According to DFT (PBE), WMo2AlN4 (tungsten molybdenum aluminum nitride) [Cm] (remark: without LO-TO splitting) has a maximum zone-center phonon frequency (no LO-TO splitting) of 767 1/cm.

According to DFT (PBEsol), Cd2Hg2ZnS5 (cadmium mercury zinc sulfide) [Imm2] (remark: without LO-TO splitting) has a maximum zone-center phonon frequency (no LO-TO splitting) of 292 1/cm.

According to PET-OMat-S (machine-learned potential), In4AlAs5 (indium aluminum arsenide) [Cm] (remark: without LO-TO splitting) has a maximum zone-center phonon frequency (no LO-TO splitting) of 321 1/cm.

At the EAM (force field) level, the Ni-Ag-Cu compound NiAg2Cu3 [C2/m] (remark: without LO-TO splitting) shows a maximum zone-center phonon frequency (no LO-TO splitting) of 231 1/cm.

According to PET-OMat-S (machine-learned potential), FeCo3B2 (iron cobalt boride) [Fmm2] (remark: without LO-TO splitting) has a maximum zone-center phonon frequency (no LO-TO splitting) of 531 1/cm.

According to SevenNet-l3i5 (machine-learned potential), PdNiGeSi [Pmn2_1] (remark: without LO-TO splitting) has a maximum zone-center phonon frequency (no LO-TO splitting) of 364 1/cm.

At the DFT (PBE) level, the Co-Ag-Cu compound Co2AgCu [P4mm] (remark: without LO-TO splitting) shows a maximum zone-center phonon frequency (no LO-TO splitting) of 255 1/cm.

At the PET-MAD-S 1.6 (machine-learned potential) level, In2GaP2Sb [P3m1] (remark: without LO-TO splitting) shows a maximum zone-center phonon frequency (no LO-TO splitting) of 326 1/cm.

According to PET-OMat-S (machine-learned potential), KMo2AgC2 [P-6m2] (remark: without LO-TO splitting) has a maximum zone-center phonon frequency (no LO-TO splitting) of 613 1/cm.

According to PET-MAD-S 1.6 (machine-learned potential), Pt2GeSi [Pmc2_1] (remark: without LO-TO splitting) has a maximum zone-center phonon frequency (no LO-TO splitting) of 360 1/cm.

At the MACE-MPA-0 (machine-learned potential) level, IrNiSi2 (iridium nickel silicide) [Pmn2_1] (remark: without LO-TO splitting) shows a maximum zone-center phonon frequency (no LO-TO splitting) of 439 1/cm.

According to PET-OMat-S (machine-learned potential), CoNiCu [I4mm] (remark: without LO-TO splitting) has a maximum zone-center phonon frequency (no LO-TO splitting) of 263 1/cm.